formula  symmetry  case  theory  remark  result
ε-InSe  -  -  strained cells' levels (r2SCAN, without spin-orbit coupling)  -  electrons' deformation potential 3.9 eV
SrVSe3  P21  -  time-dependent r2SCAN  -  main peak of electron energy loss by TDDFT 18.0 eV
Cu₃Ga₂Sc  P6₃/mmc  -  r2SCAN  -  volume 14.4 Å³/atom
AuSb  P6₃/mmc  -  r2SCAN  -  spin polarisation of the current, negative for the minority spin 0.00 %; lowest plasma frequency of any direction 7.78 eV; highest plasma frequency of any direction 8.41 eV; resistivity times mean free path 9.6 10⁻¹⁶ Ω m²; resistivity times mean free path, along the best axis 8.6 10⁻¹⁶ Ω m²; resistivity times mean free path, along the worst axis 10.2 10⁻¹⁶ Ω m²
AgAsCu₂Te₄  I4̄2m  -  r2SCAN+rVV10  -  volume 27.5 Å³/atom
CdLi₂O₂  P3̄m1  -  phonons at Γ and the response to a field (r2SCAN)  -  static permittivity, as AMSET was given it 11.8; polar phonon's effective energy 65 meV
ZnGa2GeN4  Pmn21  -  r2SCAN  -  electronic permittivity by r2SCAN 5.44
CaNb₂O₂₁P₆  C2/m  (001)-oriented surface  r2SCAN  may be polar  surface energy 0.86 J/m2